[DFT (r2SCAN)] tetragonal SnZn3Sr2Ge4 in P-4m2, #115: wavelength (dip in reflectance) = 490 nm, reflectance (dip in reflectance) = 55 %
[r2SCAN+rVV10] rhombohedral Ca2SbS in R-3m, #166: wavelength (dip in reflectance) = 480 nm, reflectance (dip in reflectance) = 14 %
[DFT (r2SCAN)] hexagonal NbMgB4 in P6/mmm, #191: wavelength (dip in reflectance) = 410 nm, reflectance (dip in reflectance) = 40 %
[DFT (r2SCAN)] orthorhombic Ni2MnMg2 in Immm, #71: wavelength (dip in reflectance) = 460 nm, reflectance (dip in reflectance) = 50 %
[DFT (r2SCAN)] tetragonal GaAu6Mg in P4/mmm, #123: wavelength (dip in reflectance) = 460 nm, reflectance (dip in reflectance) = 53 %
[DFT (r2SCAN)] orthorhombic IrZrY in Pnma, #62: wavelength (dip in reflectance) = 490 nm, reflectance (dip in reflectance) = 39 %
[DFT (r2SCAN)] tetragonal PdRhMg6 in I4/mmm, #139: wavelength (dip in reflectance) = 600 nm, reflectance (dip in reflectance) = 61 %
[r2SCAN+rVV10] Na2Ag2HfTe4 in C2/m: wavelength (dip in reflectance) = 400 nm, reflectance (dip in reflectance) = 26 %
[DFT (r2SCAN)] cubic ZnNi4Sc in F-43m, #216: wavelength (dip in reflectance) = 390 nm, reflectance (dip in reflectance) = 42 %
[DFT (r2SCAN)] hexagonal ordered PdIn0.5Ga0.5 in P63/mmc, #194: wavelength (dip in reflectance) = 470 nm, reflectance (dip in reflectance) = 55 %
[DFT (r2SCAN)] tetragonal PtIr2Hf in P4/mmm, #123: wavelength (dip in reflectance) = 530 nm, reflectance (dip in reflectance) = 43 %
[DFT (r2SCAN)] orthorhombic In4Pd4Sr3 in Immm, #71: wavelength (dip in reflectance) = 460 nm, reflectance (dip in reflectance) = 42 %
[DFT (r2SCAN)] orthorhombic GaCa2Ge3 in Fmmm, #69: wavelength (dip in reflectance) = 590 nm, reflectance (dip in reflectance) = 42 %
[DFT (r2SCAN)] hexagonal Ga5NiY3 in P-62m, #189: wavelength (dip in reflectance) = 420 nm, reflectance (dip in reflectance) = 48 %
[DFT (r2SCAN)] SrYRh4 in F-43m: wavelength (dip in reflectance) = 470 nm, reflectance (dip in reflectance) = 50 %
[DFT (r2SCAN)] ZrTiCo4 in F-43m: wavelength (dip in reflectance) = 560 nm, reflectance (dip in reflectance) = 56 %